Calculated properties

## antifluorite Be2B, neutral B vacancy (V_B), 48-atom cell
MS2 results
density of states within about 0.4 eV of the Fermi energy: 0.232 states/eV per atom

## cubic Au3Na [Fm-3m]
GGA-PBE results
remark: doubtful
density of states within about 0.4 eV of the Fermi energy: 0.257 states/eV per atom

## orthorhombic Ti3HfN4 [Cmmm]
SCAN results
density of states within about 0.4 eV of the Fermi energy: 0.404 states/eV per atom

## Pd, substitutional Ag (Ag_Pd), 1 in 27
LDA (VWN) results
density of states within about 0.4 eV of the Fermi energy: 1.743 states/eV per atom

## monoclinic Al4Ni [C2/m], neutral Ni vacancy (V_Ni), 30-atom cell
GGA-PBEsol results
density of states within about 0.4 eV of the Fermi energy: 0.410 states/eV per atom

## SnGe3 [P63mc], neutral Sn-on-Ge antisite (next to 1 Ge and 3 Sn), 32-atom cell
GGA-PBEsol results
density of states within about 0.4 eV of the Fermi energy: 0.115 states/eV per atom

## orthorhombic MoW3GeSi7 [Pmm2], neutral Ge-on-Si antisite (Ge_Si) (site 1 of 5), 24-atom cell
LAK results
density of states within about 0.4 eV of the Fermi energy: 0.099 states/eV per atom

## monoclinic TiZr2HfN4 [P2/m], neutral Ti-on-Hf antisite (Ti_Hf), 32-atom cell
r²SCAN results
density of states within about 0.4 eV of the Fermi energy: 0.374 states/eV per atom

## rhombohedral NbTiCN [R3m], Cl at the C position (Cl_C), 7.69% Cl
r²SCAN results
density of states within about 0.4 eV of the Fermi energy: 0.342 states/eV per atom

## orthorhombic TiSi [Cmmm], neutral Si-on-Ti antisite (Si_Ti), 32-atom cell
r²SCAN results
density of states within about 0.4 eV of the Fermi energy: 0.546 states/eV per atom

## trigonal GaIn2Sb3 [P3m1]
GGA-PBEsol results
remark: doubtful
density of states within about 0.4 eV of the Fermi energy: 0.057 states/eV per atom

## trigonal Hf2CrCN2 [P3m1], Pb at the Hf position (Pb_Hf) (next to 3 C and 3 N), 12.5% Pb
revPBE results
density of states within about 0.4 eV of the Fermi energy: 0.229 states/eV per atom
spin polarization P close to the Fermi level: -17.12 %
net spin magnetic moment per cell: 9.358 μB
largest local spin magnetic moment μ_spin: 2.457 μB

## orthorhombic Ag2AuIr [Pmm2], neutral Ir-on-Au antisite (Ir_Au), 32-atom cell
LDA results
density of states within about 0.4 eV of the Fermi energy: 0.695 states/eV per atom

## cubic Mo4TaY [F-43m]
r²SCAN results
density of states within about 0.4 eV of the Fermi energy: 0.550 states/eV per atom

## rhombohedral BiTlNa6 [R-3m], neutral Na vacancy (V_Na) (next to 1 Bi, 10 Na and 3 Tl), 32-atom cell
GGA-PBEsol results
density of states within about 0.4 eV of the Fermi energy: 0.415 states/eV per atom

## hexagonal NiPd [P-6m2], Au at the Ni position (Au_Ni), 1 in 18
r²SCAN results
remark: doubtful: the cells may be in different spin or electronic states, so their differences needn't come from the stated change
density of states within about 0.4 eV of the Fermi energy: 1.125 states/eV per atom
spin polarization P close to the Fermi level: -67.96 %
net spin magnetic moment per cell: 18.37 μB
largest local spin magnetic moment μ_spin: 0.945 μB